Calculated properties

Crystal, Space group, System, Functional, Result
SnGe3, P63mc, -, PBEsol, density of electronic states g(E) within roughly 0.4 eV on either side of the Fermi level 0.106 states/eV per atom
NaMgAs (sodium magnesium arsenide), "P4/nmm, no. 129", "neutral missing magnesium atom, 48-atom cell, chemical potentials of the pure elements", PBEsol, E_f 3.1 eV